Calculated properties

According to DFT-PBEsol, MoCo2 (Fd-3m) has a net magnetic moment of 0.38 μB/atom.
At the DFT-PBE level, CdCuO2 (R3m) (ε_[0001] = -0.5%, uniaxial) shows a net magnetic moment of 0.15 μB/atom.
At the DFT-PBEsol level, CoCu2Al3 (P4/mmm) shows a net magnetic moment of 0.07 μB/atom.
According to DFT (LDA), barium ferroniobate (P4/mmm) (FM ordering) has a net magnetic moment of 0.39 μB/atom.
At the r²SCAN+rVV10 level, Ba2FeTaO6 (Fm-3m) shows a net magnetic moment of 0.50 μB/atom.
At the DFT-PBE level, Ag2CoSb (Fm-3m) (remark: not the ground state) shows a net magnetic moment of 0.35 μB/atom.
According to WC, FeCo3 (Cmmm) has a net magnetic moment of 1.84 μB/atom.
According to DFT-PBE, MnPtCo2 (Cmm2) (constrained to the MnFeCo2 lattice) has a net magnetic moment of 1.40 μB/atom.